First-principles data

r2SCAN on HSE06 geometries run on α-quartz O2Si, complex of B at the Si position and a missing O atom (BSi–VO), charge 0, spin 1/2, about C1 symmetry, nucleus: O with 1 B at 1.37 Å and 1 Si at 1.62 Å, 4.02 Å from the atom with the most spin finished: e²qQ/h for ¹⁷O = -5.66 MHz, integrated spin magnetization in the atom's Voronoi volume = 0.009 electrons
r2SCAN on HSE06 geometries run on m-HfO2, Ti at the Hf position (TiHf), charge -1, spin 1/2, about C1 symmetry, nucleus: O with 2 Hf at 2.02 to 2.04 Å and 1 Ti at 2.06 Å, 2.06 Å from the atom with the most spin finished: e²qQ/h for ¹⁷O = 0.50 MHz, integrated spin magnetization in the atom's Voronoi volume = -0.003 electrons